r2SCAN+rVV10 run on amorphous SiO2 with 4.1 OH per nm², reaction O-H* + (O)2SiH(NMe2)* → (O)3SiH* + HNMe2 (later ligand exchange; following O-H* + SiH(NMe2)3 → O-SiH(NMe2)2* + HNMe2 and then O-H* + O-SiH(NMe2)2* → (O)2SiH(NMe2)* + HNMe2; the grafted Si is bonded to two O of the surface), 1.45 nm² cell (remark: one patch of a glass that a learned potential made) finished: zero-point energy correction to the activation energy = 0.00 eV
ωB97M-V without VV10//ωB97X-D3(BJ) run on gaseous PS, name: phosphorus monosulfide finished: dipole moment μ = 0.69 D
r2SCAN run on non-crystalline In–Ga–Zn oxide with [In]:[Ga]:[Zn] = 1:1:4, Zn atom (bonded to 3 O; to 4 O without the defect; 1.77 Å from the defect) at an O vacancy (charge 0; the missing O was bonded to 1 In, 1 Ga and 1 Zn; nearest metals In at 1.1 Å, Zn at 1.8 Å, Ga at 2.9 Å, Zn at 3.1 Å and Zn at 3.3 Å) (remark: such values missed their lab check; a learned potential made the glass) finished: ⁶⁷Zn NQCC (C_Q) = 21.5 MHz, asymmetry parameter of the nuclear quadrupole interaction = 0.51
PBEsol on rescaled r2SCAN geometries run on Pt (platinum) [Fm-3m, #225], brittle cleavage on a (111) plane containing an interstitial hydrogen layer, 3.72 H atoms/nm² (1 per 4 primitive surface cells), charge-neutral supercell, cleaved between atomic layers 2.27 Å apart (remark: not checked against measurements) finished: relaxed cleavage energy (sum over both faces) = 3.07 J/m^2
transition-state theory on optB88-vdW//r2SCAN+rVV10 run on Ru(0001) surface covered by disordered RuO2 with 3.8 OH/nm² (Ru native-oxide model), reaction Ru(tmm)(CO)3 → Ru(tmm)(CO)2* + CO (Ru(tmm)(CO)3 = tricarbonyl(trimethylenemethane)ruthenium) at a full inhibitor layer of bis(dimethylamino)dimethylsilane (bound by SiMe2(NMe2)2 + H* → SiC4H12N* + C2H7N; 1.9 per nm²), less one molecule per cell,, supercell area 1.57 nm², p_gas = 10 Pa (remark: not checked against measurements; an unconfirmed saddle; its electronic state is in doubt; one patch of a glass that a learned potential made; with estimated vibrations) finished: log10 of the first-order rate constant for reaction of the adsorbed species, in s⁻¹, at 250 °C = -1.8
HSE06 on r2SCAN geometries run on amorphous In-Ga-Zn oxide (In:Ga:Zn = 2:2:1), In atom (with a share of the trapped electrons; neighbours O at 2.10, 2.15, 2.21 and 2.53 Å; nearest metal In at 2.83 Å; 4.74 Å from the defect) at interstitial H (charge -1; as a hydroxyl; nearest metals Ga at 2.4 Å, In at 2.6 Å, In at 2.7 Å, In at 3.2 Å and In at 3.2 Å) (remark: such values missed their lab check, which had only other elements; a learned potential made the glass; metals trap two of the electrons, and in HSE06 such forms are almost never as stable as charge +1; includes a lasting rearrangement of the glass) finished: ¹¹⁵In NMR quadrupolar coupling parameter C_Q = -310 MHz, asymmetry parameter of the nuclear quadrupole interaction = 0.11
r2SCAN-D4//ωB97X-D3(BJ) run on gas-phase dissociation SiCpMe2 → SiCpMe + CH3 (remark: not checked against measurements) finished: 0 K bond dissociation energy = 2.15 eV
r2SCAN run on am-Ga2O3, O atom (bonded to 4 Ga; 3.50 Å from the defect) at an O vacancy (charge +2; the missing O was bonded to 3 Ga; nearest metals Ga at 2.1 Å, Ga at 2.4 Å, Ga at 3.0 Å, Ga at 3.2 Å and Ga at 3.5 Å) (remark: not checked against measurements; a learned potential made the glass; the structure isn't a minimum in HSE06; includes a lasting rearrangement of the glass; without the cell's charged background, about 0.2 eV higher per unit of positive charge; with the core hole its sign may differ) finished: initial-state O 1s binding energy relative to the average for oxygen in the defect-free film = 0.33 eV, defect-induced initial-state shift in the O 1s binding energy of the same atom = 0.04 eV
LAK on r2SCAN geometries run on a-Ga-Zn-O (cation ratio Ga:Zn = 1:5), H atom (neighbours Zn at 1.62 Å (which has 2 O), Zn at 1.75 Å (3 O); nearest O at 2.81 and 2.97 Å) at an O vacancy holding two H (charge 0; as two H on metals; the missing O was bonded to 4 Zn; nearest metals Zn at 1.7 Å, Zn at 1.8 Å, Zn at 2.8 Å, Zn at 2.9 Å and Zn at 3.7 Å) (remark: such values missed their lab check, which had only other elements; a learned potential made the glass) finished: C_Q (e²qQ/h) of ²H = 0.089 MHz, asymmetry parameter of the nuclear quadrupole interaction = 0.04
HSE06 on r2SCAN geometries run on non-crystalline In–Ga–Zn oxide with [In]:[Ga]:[Zn] = 1:1:2, H atom (neighbours Zn at 1.66 Å (which has 3 O), Zn at 1.67 Å (3 O); nearest O at 2.69 and 2.73 Å) at an O vacancy holding one H (charge +1; as H on metal; the missing O was bonded to 1 Ga and 2 Zn; nearest metals Zn at 1.7 Å, Zn at 1.8 Å, Ga at 2.6 Å, Zn at 3.1 Å and Ga at 3.2 Å) (remark: such values missed their lab check, which had only other elements; a learned potential made the glass) finished: C_Q (e²qQ/h) of ²H = 0.064 MHz, asymmetry parameter of the nuclear quadrupole interaction = 0.47
rev-vdW-DF2//r2SCAN+rVV10 run on a-HfO2 slab with 6.7 surface OH per nm², reaction [C2H2N3]* + Hf(NMe2)4 → NMe2* + [C2H2N3]Hf(NMe2)3* (Hf(NMe2)4 = tetrakis(dimethylamido)hafnium) at a full inhibitor layer of 1,2,4-triazole (bound by triazole + OH* → C2H2N3* + H2O; 4.2 per nm²), less one molecule per cell,, slab cell with a surface area of 1.19 nm² (remark: not checked against measurements; one patch of a glass that a learned potential made) finished: adsorbed-product state energy with respect to the isolated reactants = -0.84 eV
HSE06 run on interstitial H in amorphous Ga-Zn oxide (Ga:Zn = 2:1), 168-atom sample no. 3 (remark: a learned potential made the glass; the activation energy is too high, to judge by measurements) finished: long-range diffusion barrier relative to the most stable site, q = +1 = 1.43 eV
transition-state theory on r2SCAN+rVV10 run on W (110), bare, reaction Si(OH)(OtBu)3 → Si(OH)(OtBu)2* + OtBu* (Si(OH)(OtBu)3 = tris(tert-butoxy)(hydroxy)silane), supercell area 1.13 nm², p_gas = 10 Pa (remark: this method missed its lab check on sticking probabilities; crowded by its periodic images; with estimated vibrations) finished: log10(k_rev/s⁻¹) at 250 °C = -1.6, base-10 logarithm of the reactive sticking coefficient, 250 °C = 0.0
r2SCAN run on Ag on the Al site at the Σ3 (112)[1-10] symmetric tilt grain boundary of CsCl-type NiAl, with 1.24 solute atoms per square nanometre finished: closest Ag-Al approach = 2.50 angstrom, closest Ag-Ni approach = 2.57 angstrom, Bader partial charge on the Ag solute = -0.64 e, additional expansion perpendicular to the boundary plane vs. the clean boundary = 0.02 angstrom
TASK on r2SCAN geometries run on Al-doped 4H-SiC (P6₃mc, 1.56% of Si sites substituted, 7.6×10²⁰ cm⁻³), r2SCAN cell dimensions of the dopant-free crystal, periodic neutral dopants, h site 4-fold coordinated by C, local point group 3m, spin-orbit effects excluded (remark: the same calculation in HSE06 missed its lab check; another form is close in energy, and other methods may prefer it) finished: computed energy gap change of the dopant-free host with an equal number of holes in a homogeneous neutralizing background = 0.020 eV, optical effective mass m*_opt of the dopant-free host with as many holes and a uniform neutralizing background = 1.05 m_e, unscreened plasmon energy of the undoped host at matched hole density in a homogeneous neutralizing background = 0.998 eV
scalar-relativistic LDA run on pair of neutral Ca and V atoms in vacuum, lowest electronic state found, relative to the separated-atom limit (remark: not checked against measurements) finished: pair potential V(r) at r = 1.8 Å = 0.402 eV, pair potential V(r) at r = 2 Å = -0.738 eV, pair potential V(r) at r = 2.2 Å = -1.233 eV, pair potential V(r) at r = 2.4 Å = -1.403 eV